{"compound": "the aqueous cleavage of the B-O bond of [B(OH)F2-OSiH3]⁻ (a cluster model of borosilicate glass) by HF", "system": "3 further explicit waters, etchant at 1 mol/L, dissociative path", "method": "LC-ωPBE-D3(BJ)/SMD//B3LYP-D4", "remark": "this method missed its lab check; the change with temperature is unreliable; rough, as its top isn't a saddle", "log10 of the Eyring rate per bond in s⁻¹ (80 °C, 1 mol/L of etchant)": -0.2}
{"compound": "cleavage of the Si–N bond by aqueous F⁻ in the Si(NH2)3-NHSi(CH3)3 cluster model of SiCN", "system": "3 further explicit waters, etchant at 1 mol/L, associative path", "method": "LC-ωPBE-D3(BJ)/SMD//B3LYP-D4", "remark": "this method missed its lab check; the change with temperature is unreliable; ωB97M-V's Si-N barriers are far below those from measured etch rates", "log10 of the Eyring rate per bond in s⁻¹ (80 °C, 1 mol/L of etchant)": -2.0}
{"compound": "HF attack on a SiF3-GeH3 cluster representing SiGe with Si–Ge bond rupture in aqueous medium", "system": "3 further explicit waters, etchant at 1 mol/L, associative path", "method": "DLPNO-CCSD(T)/CBS//B3LYP-D4 plus ωB97M-V/SMD solvation", "remark": "this method missed its lab check; the change with temperature is unreliable; a lower path may exist; ωB97M-V's barriers for Ge and SiGe are far above those from measured etch rates", "log10 of the Eyring rate per bond in s⁻¹ (80 °C, 1 mol/L of etchant)": -2.2}
{"compound": "Si-C hydrolysis step in acidic wet etching of low-k OSG (modeled by the SiF3-CH3 cluster) with aqueous H3O⁺", "system": "2 further explicit waters, etchant at 1 mol/L, associative path", "method": "ωB97M-V/C-PCM//B3LYP-D4", "remark": "this method missed its lab check; the change with temperature is unreliable; probably too high, as the hydronium must stay beside the bond", "log10 of the Eyring rate per bond in s⁻¹ (80 °C, 1 mol/L of etchant)": -17.9, "log10 of the Eyring rate per bond in s⁻¹ (160 °C, 1 mol/L of etchant)": -13.8}
{"compound": "the aqueous cleavage of the Ge-Te bond of GeH2(OH)-TeGeH3 (a cluster model of GeTe) by acid hydrolysis with H3O⁺", "system": "3 further explicit waters, etchant at 1 mol/L, direct path with no adduct", "method": "ωB97M-V/C-PCM//B3LYP-D4", "remark": "this method missed its lab check; the change with temperature is unreliable; probably too high, as the hydronium must stay beside the bond", "log10 of the Eyring rate per bond in s⁻¹ (80 °C, 1 mol/L of etchant)": -7.2, "log10 of the Eyring rate per bond in s⁻¹ (160 °C, 1 mol/L of etchant)": -5.2}
{"compound": "OH⁻-mediated Si–N bond scission in the SiBN model cluster Si(NH2)3-NHBH2 in water", "system": "3 further explicit waters, etchant at 1 mol/L, associative path", "method": "PBE0-D3(BJ)/SMD//B3LYP-D4", "remark": "this method missed its lab check; the change with temperature is unreliable; ωB97M-V's Si-N barriers are far below those from measured etch rates", "log10 of the Eyring rate per bond in s⁻¹ (80 °C, 1 mol/L of etchant)": 1.1}
{"compound": "OH⁻-mediated Si–O bond scission in the SiO2 model cluster Si(OH)2F-OSi(OH)3 in water", "system": "6 further explicit waters, etchant at 1 mol/L, associative path", "method": "PBE0-D3(BJ)/SMD//B3LYP-D4", "remark": "this method missed its lab check; the change with temperature is unreliable", "log10 of the Eyring rate per bond in s⁻¹ (80 °C, 1 mol/L of etchant)": 5.5}
{"compound": "Si–H bond-breaking reaction of the model silicon cluster SiH(SiH3)2-H with OH⁻ in water", "system": "1 further explicit water, etchant at 1 mol/L, associative path", "method": "PBE0-D3(BJ)/SMD//B3LYP-D4", "remark": "this method missed its lab check; the change with temperature is unreliable; with so few waters the separated reactants lie too high, so the etchant seems too reactive", "log10 of the Eyring rate per bond in s⁻¹ (80 °C, 1 mol/L of etchant)": 5.6}
{"compound": "the aqueous cleavage of the Si-Si bond of Si(OSiH3)2(SiH3)-SiH3 (a cluster model of silicon under its native oxide) by water", "system": "3 further explicit waters, in pure water, direct path with no adduct", "method": "ωB97M-V/C-PCM//B3LYP-D4", "remark": "this method missed its lab check; the change with temperature is unreliable", "log10 of the Eyring rate per bond in s⁻¹ (80 °C, in pure water)": -3.5, "log10 of the Eyring rate per bond in s⁻¹ (160 °C, in pure water)": -2.0}
{"compound": "cleavage of the Si–O bond in Si(CH3)3-OSiH3, a molecular model of low-k organosilicate glass, by aqueous NH3", "system": "3 further explicit waters, etchant at 1 mol/L, associative path", "method": "r2SCAN-D4/SMD//B3LYP-D4", "remark": "this method missed its lab check; the change with temperature is unreliable", "log10 of the Eyring rate per bond in s⁻¹ (80 °C, 1 mol/L of etchant)": -4.5}
{"compound": "water-induced splitting of the Si–N linkage of Si(OH)3-NH2 (a molecular model of silicon nitride) in aqueous media", "system": "4 further explicit waters, in pure water, associative path", "method": "DLPNO-CCSD(T)/CBS//B3LYP-D4 plus ωB97M-V/SMD solvation", "remark": "this method missed its lab check; the change with temperature is unreliable; ωB97M-V's Si-N barriers are far below those from measured etch rates", "log10 of the Eyring rate per bond in s⁻¹ (80 °C, in pure water)": 1.6, "log10 of the Eyring rate per bond in s⁻¹ (160 °C, in pure water)": 1.7}
{"compound": "H3PO4-promoted aqueous-phase hydrolysis of the Si-N linkage in the Si(OH)3-NHBH2 cluster representing SiBN", "system": "3 further explicit waters, etchant at 1 mol/L, direct path with no adduct", "method": "r2SCAN-D4/SMD//B3LYP-D4", "remark": "this method missed its lab check; the change with temperature is unreliable; ωB97M-V's Si-N barriers are far below those from measured etch rates", "log10 of the Eyring rate per bond in s⁻¹ (80 °C, 1 mol/L of etchant)": -2.2, "log10 of the Eyring rate per bond in s⁻¹ (160 °C, 1 mol/L of etchant)": -1.2}
{"compound": "the aqueous cleavage of the Ga-O bond of Ga(OH)2(H2O)-OGa(OH)2(H2O) (a cluster model of Ga2O3) by acetic acid", "system": "3 further explicit waters, etchant at 1 mol/L, a path on which the metal first binds the new group", "method": "ωB97M-V/C-PCM//B3LYP-D4", "remark": "this method missed its lab check; the change with temperature is unreliable; the metal has fewer neighbors than in many solids, so may react far more easily than its film; the metal may hold too few waters; ωB97M-V's barriers on metals are below measured ones; forms with a further bridge, which can be much lower, were left out", "log10 of the Eyring rate per bond in s⁻¹ (80 °C, 1 mol/L of etchant)": 6.9}
{"compound": "Si–O bond cleavage in SiF3-OSiH3 (a cluster model of SiO2) by HF together with H3O⁺ in aqueous solution", "system": "3 further explicit waters, etchant at 1 mol/L, its parts already together, associative path", "method": "r2SCAN-D4/SMD//B3LYP-D4", "remark": "this method missed its lab check; the change with temperature is unreliable", "log10 of the Eyring rate per bond in s⁻¹ (80 °C, 1 mol/L of preassociated etchant)": 4.8}
{"compound": "OH⁻-mediated Si–O bond scission in the SiO2 model cluster Si(OSiH3)2F-OSiH3 in water", "system": "3 further explicit waters, etchant at 1 mol/L, associative path", "method": "PBE0-D3(BJ)/SMD//B3LYP-D4", "remark": "this method missed its lab check; the change with temperature is unreliable", "log10 of the Eyring rate per bond in s⁻¹ (80 °C, 1 mol/L of etchant)": 4.3}
{"compound": "water-induced splitting of the Si–N linkage of SiH(OH)2-NHSiH3 (a molecular model of silicon nitride) in aqueous media", "system": "3 further explicit waters, in pure water, direct path with no adduct", "method": "PBE0-D3(BJ)/SMD//B3LYP-D4", "remark": "this method missed its lab check; the change with temperature is unreliable; ωB97M-V's Si-N barriers are far below those from measured etch rates", "log10 of the Eyring rate per bond in s⁻¹ (80 °C, in pure water)": -0.1, "log10 of the Eyring rate per bond in s⁻¹ (160 °C, in pure water)": 0.9}
{"compound": "ethylenediamine-assisted hydrolysis of the Si–Ge bond in SiH2(GeH3)-GeH3 (SiGe cluster model) in aqueous solution", "system": "3 further explicit waters, etchant at 1 mol/L, associative path", "method": "LC-ωPBE-D3(BJ)/SMD//B3LYP-D4", "remark": "this method missed its lab check; the change with temperature is unreliable; ωB97M-V's barriers for Ge and SiGe are far above those from measured etch rates", "log10 of the Eyring rate per bond in s⁻¹ (80 °C, 1 mol/L of etchant)": 0.6}
{"compound": "Ge–N bond breaking by acid (H3O⁺) hydrolysis at an oxidized germanium nitride surface in water (cluster model: Ge(OH)3-NHGe(OH)3)", "system": "3 further explicit waters, etchant at 1 mol/L, associative path", "method": "LC-ωPBE-D3(BJ)/SMD//B3LYP-D4", "remark": "this method missed its lab check; the change with temperature is unreliable; a lower path may exist", "log10 of the Eyring rate per bond in s⁻¹ (80 °C, 1 mol/L of etchant)": 4.2, "log10 of the Eyring rate per bond in s⁻¹ (160 °C, 1 mol/L of etchant)": 3.5}
{"compound": "TaO(OH)2-NHTaO(OH)2 + HF2⁻ reaction in water (Ta–N cleavage, cluster model of an oxidized Ta nitride surface)", "system": "3 further explicit waters, etchant at 1 mol/L, a path on which the metal first binds the new group", "method": "ωB97M-V/C-PCM//B3LYP-D4", "remark": "this method missed its lab check; the change with temperature is unreliable; the metal has fewer neighbors than in many solids, so may react far more easily than its film; the metal may hold too few waters; ωB97M-V's barriers on metals are below measured ones; forms with a further bridge, which can be much lower, were left out", "log10 of the Eyring rate per bond in s⁻¹ (80 °C, 1 mol/L of etchant)": 4.4}
{"compound": "Ge-Si bond oxidation in SiGe (modeled as a GeH2(SiH3)-SiH3 cluster) by peracetic acid (PAA) in aqueous solution", "system": "3 further explicit waters, etchant at 1 mol/L, one-step oxidation", "method": "DLPNO-CCSD(T)/CBS//B3LYP-D4 plus ωB97M-V/SMD solvation", "remark": "this method missed its lab check; the change with temperature is unreliable; ωB97M-V's barriers for Ge and SiGe are far above those from measured etch rates", "log10 of the Eyring rate per bond in s⁻¹ (80 °C, 1 mol/L of etchant)": -5.6}
{"compound": "the aqueous cleavage of the Si-O bond of Si(OH)3-OSiH3 (a cluster model of SiO2) by water", "system": "6 further explicit waters, in pure water, associative path", "method": "r2SCAN-D4/SMD//B3LYP-D4", "remark": "this method missed its lab check; the change with temperature is unreliable", "log10 of the Eyring rate per bond in s⁻¹ (80 °C, in pure water)": 1.3, "log10 of the Eyring rate per bond in s⁻¹ (160 °C, in pure water)": 1.6}
{"compound": "the aqueous cleavage of the Ge-Si bond of Ge(SiH3)3-SiH3 (a cluster model of SiGe) by water", "system": "3 further explicit waters, in pure water, direct path with no adduct", "method": "ωB97M-V/C-PCM//B3LYP-D4", "remark": "this method missed its lab check; the change with temperature is unreliable; ωB97M-V's barriers for Ge and SiGe are far above those from measured etch rates", "log10 of the Eyring rate per bond in s⁻¹ (80 °C, in pure water)": -21.4, "log10 of the Eyring rate per bond in s⁻¹ (160 °C, in pure water)": -16.3}
{"compound": "Si–O bond cleavage in Si(OH)3-OSiH3 (a cluster model of SiO2) by H3PO4 together with H3O⁺ in aqueous solution", "system": "3 further explicit waters, etchant at 1 mol/L, its parts already together, associative path", "method": "LC-ωPBE-D3(BJ)/SMD//B3LYP-D4", "remark": "this method missed its lab check; the change with temperature is unreliable; a lower path may exist", "log10 of the Eyring rate per bond in s⁻¹ (80 °C, 1 mol/L of preassociated etchant)": 1.7, "log10 of the Eyring rate per bond in s⁻¹ (160 °C, 1 mol/L of preassociated etchant)": 1.8}
{"compound": "the aqueous cleavage of the Si-Si bond of Si(SiH3)(OH)2-SiH3 (a cluster model of silicon) by HF with HCl", "system": "3 further explicit waters, etchant at 1 mol/L, its parts already together, associative path", "method": "DLPNO-CCSD(T)/CBS//B3LYP-D4 plus ωB97M-V/SMD solvation", "remark": "this method missed its lab check; the change with temperature is unreliable", "log10 of the Eyring rate per bond in s⁻¹ (80 °C, 1 mol/L of preassociated etchant)": -2.0}
{"compound": "Si–N bond scission by aqueous HF/H3PO4 in the SiN_x model cluster Si(OH)3-N(SiH3)2", "system": "3 further explicit waters, etchant at 1 mol/L, its parts already together, associative path", "method": "LC-ωPBE-D3(BJ)/SMD//B3LYP-D4", "remark": "this method missed its lab check; the change with temperature is unreliable; ωB97M-V's Si-N barriers are far below those from measured etch rates", "log10 of the Eyring rate per bond in s⁻¹ (80 °C, 1 mol/L of preassociated etchant)": 2.2, "log10 of the Eyring rate per bond in s⁻¹ (160 °C, 1 mol/L of preassociated etchant)": 2.0}
{"compound": "aqueous cleavage of the Sn-O bond of Sn(OH)3-OGa(OH)2(H2O) (a cluster model of an oxide of In, Ga, Zn or Sn, such as IGZO or ITO) by HCl", "system": "3 further explicit waters, etchant at 1 mol/L, its parts already together, a path on which the metal first binds the new group", "method": "PBE0-D3(BJ)/SMD//B3LYP-D4", "remark": "this method missed its lab check; the change with temperature is unreliable; the metal has fewer neighbors than in many solids, so may react far more easily than its film; the metal may hold too few waters; ωB97M-V's barriers on metals are below measured ones; forms with a further bridge, which can be much lower, were left out", "log10 of the Eyring rate per bond in s⁻¹ (80 °C, 1 mol/L of preassociated etchant)": 6.3}
{"compound": "H3PO4-promoted aqueous-phase hydrolysis of the B-N linkage in the B(OH)2-NHSiH3 cluster representing SiBN", "system": "3 further explicit waters, etchant at 1 mol/L, associative path", "method": "ωB97M-V/C-PCM//B3LYP-D4", "remark": "this method missed its lab check; the change with temperature is unreliable", "log10 of the Eyring rate per bond in s⁻¹ (80 °C, 1 mol/L of etchant)": 0.6, "log10 of the Eyring rate per bond in s⁻¹ (160 °C, 1 mol/L of etchant)": 1.1}
{"compound": "aqueous Si(NH2)3-OSiH3 + HF + H3O⁺ reaction (Si–O cleavage, silicon oxynitride cluster model)", "system": "3 further explicit waters, etchant at 1 mol/L, its parts already together, associative path", "method": "r2SCAN-D4/SMD//B3LYP-D4", "remark": "this method missed its lab check; the change with temperature is unreliable; probably overstates the barrier, as another protonated group would leave first", "log10 of the Eyring rate per bond in s⁻¹ (80 °C, 1 mol/L of preassociated etchant)": -1.8}
{"compound": "oxidation by aqueous H2O2 of the Si–Si bond in silicon modeled as a SiH2(OH)–SiH3 cluster", "system": "3 further explicit waters, etchant at 1 mol/L, multistep oxidation", "method": "PBE0-D3(BJ)/SMD//B3LYP-D4", "remark": "this method missed its lab check; the change with temperature is unreliable", "log10 of the Eyring rate per bond in s⁻¹ (80 °C, 1 mol/L of etchant)": 0.5}
{"compound": "aqueous cleavage of the Si-Si bond of Si(OSiH3)(SiH3)2-SiH3 (a cluster model of silicon under its native oxide) by F⁻", "system": "3 further explicit waters, etchant at 1 mol/L, associative path", "method": "ωB97M-V/C-PCM//B3LYP-D4", "remark": "this method missed its lab check; the change with temperature is unreliable", "log10 of the Eyring rate per bond in s⁻¹ (80 °C, 1 mol/L of etchant)": -1.1}
{"compound": "water-induced splitting of the Si–N linkage of Si(OH)2F-NHSiH3 (a molecular model of silicon nitride) in aqueous media", "system": "3 further explicit waters, in pure water, associative path", "method": "LC-ωPBE-D3(BJ)/SMD//B3LYP-D4", "remark": "this method missed its lab check; the change with temperature is unreliable; ωB97M-V's Si-N barriers are far below those from measured etch rates", "log10 of the Eyring rate per bond in s⁻¹ (80 °C, in pure water)": 3.2, "log10 of the Eyring rate per bond in s⁻¹ (160 °C, in pure water)": 3.1}
{"compound": "Si–O bond cleavage in Si(OSiH3)3-OSiH3 (a cluster model of SiO2) by HF together with H3O⁺ in aqueous solution", "system": "3 further explicit waters, etchant at 1 mol/L, its parts already together, associative path", "method": "PBE0-D3(BJ)/SMD//B3LYP-D4", "remark": "this method missed its lab check; the change with temperature is unreliable", "log10 of the Eyring rate per bond in s⁻¹ (80 °C, 1 mol/L of preassociated etchant)": -1.2}